Simulation summary

According to r2SCAN with HSE06 band edges, the Va_Pt defect in PtSi3As2 [P1] (crystallographic site 1a located at 0, 0, 0) has an emission bandwidth at room temperature for hole capture by a center of charge -1 of 0.26 eV.